## a-InGaZnO₄ obtained at a quenching rate of 3 K ps⁻¹, O atom (neighbours Ga at 1.79 Å (which has 3 O), In at 2.08 Å (5 O), In at 2.13 Å (6 O); 3.31 Å from the defect) at an O vacancy holding one H (charge 0; as H on metal; the missing O was bonded to 1 In, 1 Ga and 2 Zn; nearest metals Ga at 2.0 Å, In at 2.1 Å, Zn at 2.1 Å, Ga at 2.9 Å and Zn at 3.3 Å)
r2SCAN results
remark: not checked against measurements; a learned potential made the glass; this form is never the stable one in HSE06
A_iso(¹⁷O): -31.5 MHz
¹⁷O hyperfine principal value (smallest in magnitude): -21.3 MHz
¹⁷O HFC tensor principal value of intermediate magnitude: -21.5 MHz
largest-magnitude principal component of the oxygen-17 hyperfine interaction: -51.7 MHz